[r2SCAN] low-density a-InGaZnO4 (ρ = 5.53 g/cm³), O atom (bonded to 3 Ga; 2.80 Å from the defect) at an O vacancy (charge 0; the missing O was bonded to 2 Ga and 2 Zn; nearest metals Ga at 1.2 Å, Zn at 1.8 Å, Zn at 1.9 Å, Ga at 2.6 Å and Ga at 2.9 Å) (remark: not checked against measurements; a learned potential made the glass; with the core hole its sign may differ): initial-state O 1s binding-energy shift (relative to its element's mean in the defect-free film) = 0.69 eV, initial-state O 1s binding-energy shift (relative to the same atom without the defect) = 0.26 eV